Q: What does LC-ωPBE-D3(BJ)/SMD//B3LYP-D4 give for Si-Si oxidation in the Si(SiH3)F2-SiH3 silicon cluster model by H2O2(aq) (no additional explicit waters, 1 M etchant, concerted oxidation) (remark: this method missed its lab check)?
A: The free energy of the pre-reaction complex with respect to the isolated reactants at 25 °C is 27.4 kJ mol⁻¹ and the Gibbs free energy of the product complex relative to the separated reactants at 25 °C is -522.0 kJ mol⁻¹.